trigonal Ge2In2S5 [P-3m1, no. 164] / rVV10 / bulk elastic modulus: 40 GPa